First-principles data

We ran r²SCAN+rVV10 on PtIrS4 (C2/m, monoclinic) and found that its elastic constant (C11) is 97.1 GPa, its elastic constant (C12) is 38.2 GPa, its elastic constant (C13) is 58.1 GPa, its elastic constant (C22) is 223 GPa, its elastic constant (C23) is 78.8 GPa and its elastic constant (C33) is 143 GPa.
We ran DFT-r2SCAN on TaNb3N (P2/m, monoclinic) and found that its elastic constant (C44) is 90.7 GPa, its elastic constant (C55) is 112 GPa, its elastic constant (C66) is 74.4 GPa, its elastic constant (C15) is -6.4 GPa, its elastic constant (C25) is 17.0 GPa and its elastic constant (C35) is -3.2 GPa.